Computed values

Formula; System; Functional; Remark; Mean change on doping in the bond vectors of cation layer 7 (counted from the face near the dopants) [Å]
a free-standing (100) film of 7 cation layers cut from rock salt (Fm-3m) MgO; 3×3 cell, bare, doped with 1 Zn for Mg per 79 Å² cell, dopants in the outermost cation layer; r²SCAN+rVV10; not checked against measurements; 0.00